optB88-vdW run on PtSeTe (space group P3m1) finished: elastic stiffness c13 = 28.78 GPa, elastic stiffness c33 = 43.06 GPa, elastic stiffness c44 = 17.69 GPa, Poisson's ratio (Voigt–Reuss–Hill average) = 0.287, longitudinal sound velocity v_l (polycrystalline) = 2.936 km s⁻¹, isotropic aggregate V_S = 1.604 km s⁻¹
DFT-LDA run on trigonal ordered MgCl₁.₅Br₀.₅ (space group P3m1, no. 156) finished: elastic stiffness c13 = 12.58 GPa, elastic stiffness c33 = 33.98 GPa, elastic stiffness c44 = 8.82 GPa
DFT (PBEsol) run on trigonal Mg₆S₂Se₃Te (space group P3m1, no. 156) finished: elastic stiffness c13 = 33.80 GPa, elastic stiffness c33 = 76.48 GPa, elastic stiffness c44 = 12.10 GPa, Poisson's ratio (Voigt–Reuss–Hill average) = 0.361, longitudinal sound velocity v_l (polycrystalline) = 4.705 km s⁻¹, isotropic aggregate V_S = 2.195 km s⁻¹
PBE+D3(BJ) run on trigonal ordered AlSe₀.₇₅S₀.₂₅ (space group P3m1, no. 156) finished: elastic stiffness c13 = 9.64 GPa, elastic stiffness c33 = 35.66 GPa, elastic stiffness c44 = 8.92 GPa, Poisson's ratio (Voigt–Reuss–Hill average) = 0.247
r2SCAN+D3(BJ) run on chalcopyrite As₂MgSn finished: elastic stiffness c13 = 46.35 GPa, elastic stiffness c33 = 76.07 GPa, elastic stiffness c44 = 35.76 GPa, Poisson's ratio (Voigt–Reuss–Hill average) = 0.306, longitudinal sound velocity v_l (polycrystalline) = 4.479 km s⁻¹, isotropic aggregate V_S = 2.370 km s⁻¹
AM05 run on tetragonal C₂HfNb (space group P4/mmm, no. 123) finished: elastic stiffness c13 = 108.2 GPa, elastic stiffness c33 = 673.4 GPa, elastic stiffness c44 = 185.3 GPa, Poisson's ratio (Voigt–Reuss–Hill average) = 0.202, longitudinal sound velocity v_l (polycrystalline) = 7.360 km s⁻¹, isotropic aggregate V_S = 4.499 km s⁻¹
PBE+D3(BJ) run on InGaS2 (space group P63mc) finished: elastic stiffness c13 = 11.98 GPa, elastic stiffness c33 = 40.41 GPa, elastic stiffness c44 = 10.11 GPa, Poisson's ratio (Voigt–Reuss–Hill average) = 0.259
DFT-LDA run on hexagonal CuTa (space group P6̄m2, no. 187) finished: elastic stiffness c13 = 108.2 GPa, elastic stiffness c33 = 328.7 GPa, elastic stiffness c44 = 61.36 GPa, Poisson's ratio (Voigt–Reuss–Hill average) = 0.371, longitudinal sound velocity v_l (polycrystalline) = 4.314 km s⁻¹, isotropic aggregate V_S = 1.951 km s⁻¹